Crystal	Space group	Theory	Result
ZnNi4Y	#187	DFT (r2SCAN)	nearest neighbours (Ni–Ni) 2.40 Å; nearest neighbours (Ni–Zn) 2.43 Å; nearest neighbours (Y–Ni) 2.85 Å
Ni9Sr2Ge	#65	DFT (r2SCAN)	nearest neighbours (Ni–Ni) 2.41 Å; nearest neighbours (Ni–Ge) 2.43 Å; nearest neighbours (Sr–Ni) 2.89 Å
BiNd2Rb3Se6	#12	r2SCAN+rVV10	nearest neighbours (Bi–Se) 2.97 Å; nearest neighbours (Nd–Se) 2.97 Å; nearest neighbours (Rb–Se) 3.42 Å
ScKGeSe3	#11	r2SCAN+rVV10	nearest neighbours (Ge–Se) 2.44 Å; nearest neighbours (Sc–Se) 2.66 Å; nearest neighbours (K–Se) 3.26 Å
Nb2PaRbO8	#164	DFT (r2SCAN)	nearest neighbours (Nb–O) 1.74 Å; nearest neighbours (Pa–O) 2.17 Å; nearest neighbours (Rb–O) 3.06 Å
Zn3PdSr	#63	DFT (r2SCAN)	nearest neighbours (Pd–Zn) 2.54 Å; nearest neighbours (Sr–Pd) 3.27 Å
Al9Co3U2	#63	DFT (r2SCAN)	nearest neighbours (Co–Al) 2.47 Å; nearest neighbours (U–Al) 2.95 Å
Ni3Pt2Ga8	Cmmm	DFT (r2SCAN)	nearest neighbours (Ni–Ga) 2.46 Å; nearest neighbours (Pt–Ga) 2.51 Å
Y2Pd4AuGe3	P-4m2	DFT (r2SCAN)	nearest neighbours (Pd–Ge) 2.38 Å; nearest neighbours (Pd–Au) 2.69 Å; nearest neighbours (Y–Pd) 3.07 Å
NpPdCd2O6	#12	DFT (r2SCAN)	nearest neighbours (Np–O) 1.91 Å; nearest neighbours (Pd–O) 2.01 Å; nearest neighbours (Cd–O) 2.16 Å
InBiS2	#156	r2SCAN+rVV10	nearest neighbours (In–S) 2.56 Å; nearest neighbours (Bi–S) 2.57 Å
Sn3Rh9Ho3Si2	#189	DFT (r2SCAN)	nearest neighbours (Rh–Si) 2.39 Å; nearest neighbours (Rh–Sn) 2.70 Å; nearest neighbours (Ho–Rh) 2.86 Å
Sr2Ni5Ga4	Fmmm	DFT (r2SCAN)	nearest neighbours (Ni–Ga) 2.37 Å; nearest neighbours (Sr–Ga) 3.15 Å
CeDyS3	P21/m	DFT (r2SCAN)	nearest neighbours (Dy–S) 2.64 Å; nearest neighbours (Ce–S) 2.82 Å
Ir2RhBa4O10	#36	DFT (r2SCAN)	nearest neighbours (Ir–O) 1.95 Å; nearest neighbours (Rh–O) 1.97 Å; nearest neighbours (Ba–O) 2.54 Å
OsSi2	Cmce	DFT (r2SCAN)	nearest neighbours (Os–Si) 2.45 Å
AuRh6Ti5	#71	DFT (r2SCAN)	nearest neighbours (Ti–Rh) 2.57 Å; nearest neighbours (Ti–Au) 2.80 Å
VFe14Al	Cmmm	DFT (r2SCAN)	nearest neighbours (Fe–Fe) 2.45 Å; nearest neighbours (Fe–Al) 2.49 Å; nearest neighbours (V–Fe) 2.49 Å
BaLi2PH	#63	DFT (r2SCAN)	nearest neighbours (Li–H) 2.04 Å; nearest neighbours (Li–P) 2.57 Å; nearest neighbours (Ba–H) 2.90 Å
C16H11BrN2O3	#2	r2SCAN+rVV10	nearest neighbours (C–H) 1.08 Å; nearest neighbours (O–N) 1.23 Å; nearest neighbours (C–N) 1.31 Å; nearest neighbours (C–O) 1.34 Å; nearest neighbours (C–C) 1.37 Å; nearest neighbours (C–Br) 1.90 Å
MnTe2S6	#12	r2SCAN+rVV10	nearest neighbours (Mn–S) 2.30 Å; nearest neighbours (Te–S) 2.51 Å
Rb3LaY2Te6	C2/m	r2SCAN+rVV10	nearest neighbours (Y–Te) 3.11 Å; nearest neighbours (La–Te) 3.22 Å; nearest neighbours (Rb–Te) 3.57 Å
C7H14ClN10O6Pr	#2	r2SCAN+rVV10	nearest neighbours (H–Cl) 2.15 Å; nearest neighbours (Pr–O) 2.40 Å
Co2FeCr	#123	DFT (r2SCAN)	nearest neighbours (Co–Co) 2.52 Å; nearest neighbours (Cr–Fe) 2.52 Å
V5Mo4Zn	P4/mmm	DFT (r2SCAN)	nearest neighbours (V–Mo) 2.60 Å; nearest neighbours (V–Zn) 2.64 Å
Cu2CeCsAs2	#164	DFT (r2SCAN)	nearest neighbours (Cu–As) 2.44 Å; nearest neighbours (Ce–As) 3.10 Å; nearest neighbours (Cs–Cu) 3.76 Å
Co7Sm2B3	#191	DFT (r2SCAN)	nearest neighbours (Co–B) 2.06 Å; nearest neighbours (Co–Co) 2.43 Å; nearest neighbours (Sm–Co) 2.89 Å
RhNdGe2	#63	DFT (r2SCAN)	nearest neighbours (Rh–Ge) 2.39 Å; nearest neighbours (Nd–Ge) 3.24 Å
PtRh2Ti3	#65	DFT (r2SCAN)	nearest neighbours (Ti–Rh) 2.70 Å; nearest neighbours (Ti–Pt) 2.72 Å
La4N2SeS2	#12	r2SCAN+rVV10	nearest neighbours (La–N) 2.21 Å; nearest neighbours (La–Se) 3.00 Å; nearest neighbours (La–S) 3.07 Å
Ge2AsS2	#12	r2SCAN+rVV10	nearest neighbours (Ge–S) 2.31 Å; nearest neighbours (As–As) 2.42 Å
Sr5Ge2Si	I4/mcm	DFT (r2SCAN)	nearest neighbours (Ge–Ge) 2.60 Å; nearest neighbours (Sr–Ge) 3.25 Å; nearest neighbours (Sr–Si) 3.46 Å